Calculated properties

* zinc-blende SiC, nickel at the carbon position, neutral: r²SCAN on-site force constant of Ni (softest direction) 13.4 eV/Å², on-site force constant of Ni (intermediate direction) 18.6 eV/Å², on-site force constant of Ni (stiffest direction) 32.3 eV/Å²